First-principles data

Crystal	Space group	Functional	Remark	Mixing enthalpy with respect to P4/mmm WRuNi2 and P4/mmm MoRuNi2 [meV per atom]
MoNi6Ru3W2	No. 12	vdW-DF	doubtful: it includes the strain energy of another functional's geometry	-0.525